crystal; case; functional; remark; Arrhenius activation energy E_a with the adsorbed state as initial state, T = 250 °C [eV]; log10(k/s⁻¹) from the adsorbed state at 250 °C; log10(k_rev/s⁻¹) at 250 °C; log10 of the site-normalised forward rate (s⁻¹) at 250 °C, reverse step neglected
(101) face of α-cristobalite (SiO2) bearing 4.9 single silanol groups per square nanometer; reaction O-H* + RuCp2 → O-Ru(C5H5)* + CpH (RuCp2 = bis(cyclopentadienyl)ruthenium), 1.63 nm² cell, gas at 10 Pa; transition-state theory on HSE06-D3(BJ)//r2SCAN+rVV10; r2SCAN+rVV10 missed its lab check on sticking probabilities; 2.03; -7.0; 8.0; -12.0